DFT results

tetragonal magnesium orthotitanate in P4122 / r2SCAN meta-GGA / total magnetic moment per atom 0.00 μB per atom